Computed values

OH-terminated α-cristobalite SiO2(101) with 4.9 single Si-OH groups per nm², band of the symmetric C-H stretch of CH3 bonded to C (6 modes per cell) at the reacting site after the step O-H* + Hf(NEt2)4 → O-Hf(NEt2)3* + HNEt2, 1.6 nm² cell by r2SCAN+rVV10 (remark: not checked against measurements; the product may have lower forms) → infrared intensity (per cell, field normal to the surface) 40 km/mol